DFT results

| Crystal | Theory | Remark | Shortest distance to an Cu atom at the transition state of the lowest-barrier hop [Å] | Elevation above the unadsorbed surface's outermost atom at the activated state of the easiest hop [Å] | Bader charge at the transition state of the lowest-barrier hop [e] | abs(μ_spin) on the adatom (Hirshfeld, easiest-hop saddle) [Bohr magnetons] |
|---|---|---|---|---|---|---|
| individual Cu adatom on Cu(100) with a 25% monolayer coverage of S | r2SCAN+rVV10 | the added element's arrangement is assumed | 2.27 | 0.45 | 0.33 | 0.00 |